First-principles data

Al_Cu-V_Cu pair in Cu3Al (space group Pmmn) (axes labelled so that a is shorter than b) was studied in r²SCAN (remark: this method missed its lab check on diffusion in compounds; a lower path may exist), where its migration barrier along the a axis equals 0.90 eV, its diffusion activation energy Q along the a axis, defect formation plus migration, stoichiometric composition at 300 °C equals 2.21 eV, its migration barrier along the a axis relative to the lowest metastable state on the path equals 0.81 eV, its activation energy for migration along [010] equals 0.87 eV, its b-axis diffusion activation energy, E_f + E_m, stoichiometric crystal at 300 °C equals 2.18 eV and its migration barrier along the b axis relative to the lowest metastable state on the path equals 0.77 eV.